DFT results

When the (1 0 0) face of Cu1 O1 Te1 V1 (space group P4/nmm) (3.6 Å thick film) is calculated with DFT-PBEsol, the magnetic moment is 0.50 μB per atom.

When Br2 Nb1 S2 (space group P-1) is calculated with r2SCAN+D3(BJ), the volume is 24.3 Å³ per atom.

We ran revPBE+D3(BJ) on Al1 Ga3 In2 P6 (space group Cm) and found that its electron effective mass is 0.15 electron masses.

We ran DFT-PBEsol on a 2D sheet of Bi2 S1 Te2 (space group R3m) (thickness of 3 layers) (remark: doubtful) and found that its ionization energy is 4.27 eV.

When ordered InP<sub>0.5</sub>Sb<sub>0.5</sub> (space group Pmn2<sub>1</sub>) is calculated with PET-OMat-S+D3(BJ) (machine-learned potential), the formation energy is -0.08 eV per atom.

When CaB6 (Pm-3m) is measured, the work function is 2.86 eV (Richardson constant 2.6 A/cm2K2). When the (1 1 0) face of CaB<sub>6</sub> (calcium hexaboride) (space group Pm-3m) (8.8 Å thick film) is calculated with DFT-PBEsol, the work function is 5.11 eV.

We ran DFT-PBEsol on C2 N1 Ta6 (space group P312) (remark: doubtful: it includes the strain energy of another functional's geometry) and found that its formation energy is -0.84 eV per atom.

When O8 Si1 Sn2 Ti1 (space group P3m1) is calculated with WC (remark: doubtful: it includes the strain energy of another functional's geometry), the energy of mixing from TiSi3O8 and TiSn3O8 in the P3m1 structure is 8.287 meV/atom.